We ran HSE06 on r²SCAN geometries on a Zn atom (bonded to 4 O; 2.28 Å from the defect) at interstitial H (charge -1; as a hydroxyl; nearest metals Zn at 2.3 Å, Ga at 2.3 Å, Zn at 2.6 Å, Zn at 2.7 Å and In at 2.7 Å) in a-InGaZnO (In:Ga:Zn = 4:2:3) (remark: such values missed their lab check; a learned potential made the glass; metals trap two of the electrons, and in HSE06 such forms are almost never as stable as charge +1) and found that its ⁶⁷Zn quadrupolar coupling constant C_Q is 31.7 MHz.
We ran HISS on Cl_C in 4H-SiC (hexagonal C site, spin moment 0 μB in charge state +3 and 1 μB in charge state +2, metastable in charge state +3) (remark: such values missed their lab check) and found that its emission bandwidth at 0 K for hole capture by a center of charge +2 is 0.48 eV.
When a C atom (in C3H8AlO2; bonded to 3 H and C; one of 2 alike) of the adsorbed product of the step O-AlMe(OiPr)* + H2O → O-Al(OH)(OiPr)* + CH4 (earlier: AlMe2(OiPr) monomer binds at O-H and loses Me as CH4) on hydroxylated α-cristobalite SiO2(101) (single silanols, 4.9 OH/nm²) (θ = 0.61 nm⁻²) is calculated with r²SCAN ΔSCF on r²SCAN+rVV10 geometries (remark: its lab check passed, but had no case like this; the product may have lower forms), the BE(C 1s) relative to E_vac of the surface prior to adsorption (single-line experimental calibration) is 290.06 eV.
When the reaction Ru(CO)3(tmm·H)* + H2 → RuH(CO)3* + tmm·H2 on amorphous Al2O3 with 7.2 OH per nm², carrying the product of O-H* + Ru(tmm)(CO)3 → O-Ru(CO)3(tmm·H)* (1.11 nm² cell, gas at 10 Pa) is calculated with transition-state theory on rev-vdW-DF2//r²SCAN+rVV10 (remark: not checked against measurements; one patch of a glass that a learned potential made; the precursor's own reaction is doubtful; the slab has a lower form), the log10 of the net turnover frequency in s⁻¹ at 150 °C, neglecting competing reactions is -12.2, the log10 of the net turnover frequency in s⁻¹ at 250 °C, neglecting competing reactions is -9.2, the log10 of the net turnover frequency in s⁻¹ at 350 °C, neglecting competing reactions is -7.2 and the log10 of the net turnover frequency in s⁻¹ at 450 °C, neglecting competing reactions is -5.8.
When a vacuum-separated HfO2 (001) slab containing 6 cation layers and constructed from the monoclinic structure (space group P21/c) (in-plane lattice: relaxed, reference area: as cut, surfaces: bare) is calculated with r²SCAN+rVV10 (remark: not checked against measurements), the cation interlayer distance d_1,2, counted from the surface and averaged over the two sides of the slab is 2.597 Å, the cation interlayer distance d_2,3, counted from the surface and averaged over the two sides of the slab is 2.704 Å and the cation interlayer distance d_3,4, counted from the surface and averaged over the two sides of the slab is 2.616 Å.
We ran DLPNO-CCSD(T)/CBS//B3LYP-D4 plus ωB97M-V/SMD solvation with no outer waters on the aqueous equilibrium [TeF5]⁻ + F⁻ ⇌ [TeF6]²⁻ (remark: the same calculation in ωB97M-V/SMD missed its lab check; the method's mean absolute error on like measurements is 9.5 log units) and found that its common logarithm of the equilibrium binding constant at 25 °C is -5.4.
When the Langmuir–Hinshelwood reaction of Ta(NH)Br* with H* yielding Ta(NH)* and HBr* on N-terminated epsilon-TaN(10-11) is calculated with harmonic transition-state theory on optB88-vdW//rev-vdW-DF2 (remark: the same calculation in rev-vdW-DF2 missed its lab check on barriers; only an estimate, as no saddle converged), the log10 of the forward rate coefficient in s⁻¹ per surface site at 200 °C, for unit coverages of the reactants is -17.0, the log10 of the forward rate coefficient in s⁻¹ per surface site at 300 °C, for unit coverages of the reactants is -11.5 and the log10 of the forward rate coefficient in s⁻¹ per surface site at 400 °C, for unit coverages of the reactants is -7.7.
When an isolated system of one neutral boron atom and one neutral zinc atom (lowest-energy electronic solution found, vs. two non-interacting atoms) is calculated with scalar-relativistic PBE0 (remark: not checked against measurements), the energy relative to the separated atoms at R = 0.35 Å is 852.0 eV, the energy relative to the separated atoms at R = 0.4 Å is 615.8 eV, the energy relative to the separated atoms at R = 0.45 Å is 451.9 eV, the energy relative to the separated atoms at R = 0.5 Å is 332.3 eV, the energy relative to the separated atoms at R = 0.6 Å is 180.2 eV and the energy relative to the separated atoms at R = 0.7 Å is 102.5 eV.
When a surface O atom (bonded to 3 Zn, and to Si of the adsorbate; 0.2 Å above the adsorbate-free surface's top heavy atom) beside the adsorbed product of the step SiMe3(NMe2) → SiMe3* + NMe2* on bare (10-10) facet of hexagonal wurtzite ZnO (θ = 0.75 nm⁻²) is calculated with HSE06 ΔSCF on r²SCAN+rVV10 geometries (remark: its lab check passed, but had no case like this; the product may have lower forms), the BE(O 1s) relative to E_vac of the surface prior to adsorption (single-line experimental calibration) is 536.51 eV and the O 1s core-level shift with respect to the substrate line is 1.14 eV.
We ran HSE06 on r²SCAN+rVV10 geometries on P21/c HfO2 with 6.25% of the cations replaced by Ti (polar-phase (111) in-plane lattice, ε∥ = -3%, this phase in its lowest-energy epitaxial orientation, single quasirandom Hf30Ti2O64 supercell) (remark: not checked against measurements; the monoclinic phase is strongly distorted) and found that its energy relative to the polar orthorhombic Pca2_1 film is -64.7 meV per formula unit.
When the gas-phase oxidative addition RhCp + CH3OH → RhH(CH3O)Cp is calculated with PBE0-D3(BJ)//ωB97X-D3(BJ) (remark: the same calculation in ωB97M-V missed its lab check on activation energies), the enthalpy of activation at 298 K (singlet pathway, from separated reactants) is 2.1 kJ/mol.
When CH3CH(CH3)CH3 formation on Al/Rh-terminated RhAl(110) via Al(CH3CH(CH2)CH3) + H → Al + CH3CH(CH3)CH3 (all species adsorbed) is calculated with harmonic transition-state theory on rev-vdW-DF2 (remark: this method missed its lab check on barriers), the log10 of the forward rate coefficient in s⁻¹ per surface site at 200 °C, for unit coverages of the reactants is -5.2, the log10 of the forward rate coefficient in s⁻¹ per surface site at 300 °C, for unit coverages of the reactants is -2.0, the log10 of the forward rate coefficient in s⁻¹ per surface site at 400 °C, for unit coverages of the reactants is 0.2 and the log10 of the reverse rate constant in s⁻¹ at 300 °C, per site at unit coverages is 2.4.